According to HSE06 on r2SCAN geometries, an O atom (bonded to 3 Ga; 2.78 Å from the defect) at an O vacancy holding two H (charge +2; as one H on metal and a hydroxyl; the missing O was bonded to 3 Ga; nearest metals Ga at 1.7 Å, Ga at 2.1 Å, Ga at 2.9 Å, Ga at 3.3 Å and Ga at 3.4 Å) in amorphous Ga2O3 (remark: such values missed their lab check; a learned potential made the glass) has a ¹⁷O quadrupole coupling constant (C_Q) of 6.37 MHz.